Computed values

When the P–N complex (P(Si)–N(O)) in HfSiO₄ (I4₁/amd, #141) (q = +1, point group Cs) is calculated with HSE06 at r²SCAN's lattice, the mean distance from P to 3 O neighbours (for the defect's P) is 1.535 Å and the bond length N-P (at the defect) is 1.633 Å.